Computed values

HSE06 predicts that a (110) film of Mg2Sc2MnS6 (about 10 Å thick (on the ordered crystal's own axes)) has a largest spin moment on one atom of 4.444 μB.